DFT results

We ran DD-RSH-CAM on the point defect V<sub>O</sub> in ilmenite-type ZnTiO<sub>3</sub> (space group R-3) (remark: further charges may be stable) and found that its E<sub>c</sub> − ε(0/-) is 1.46 eV.

When W vacancy in Ba3SrZn2W2O12 (space group R3m) (site 3a at 0 0 0.87, in the growth that favours it most) is calculated with r²SCAN with HSE06 band edges, the formation energy E<sub>f</sub> of the defect with charge +3 for a Fermi level at the top of the valence band is 1.37 eV, the formation energy E<sub>f</sub> of the defect with charge +2 for a Fermi level at the top of the valence band is 2.94 eV, the formation energy E<sub>f</sub> of the defect with charge +1 for a Fermi level at the top of the valence band is 4.98 eV, the formation energy E<sub>f</sub> of the defect with charge -1 for a Fermi level at the top of the valence band is 8.77 eV, the formation energy E<sub>f</sub> of the defect with charge -2 for a Fermi level at the top of the valence band is 10.89 eV and the formation energy E<sub>f</sub> of the defect with charge -3 for a Fermi level at the top of the valence band is 13.50 eV.

We ran r²SCAN + SOC on FePd4Cu4 (space group I4/mmm) and found that its m<sub>orb</sub>(Fe) for M ∥ c is 0.047 μ_B, its m<sub>orb</sub>(Pd) for M ∥ c is 0.021 μ_B and its local orbital moment on Fe for spin quantisation along the a axis is 0.046 μ_B.

When Cs<sub>2</sub>LiMn(CN)<sub>6</sub> (space group C2/m) is calculated with r²SCAN, the formation enthalpy is -0.22 eV/atom.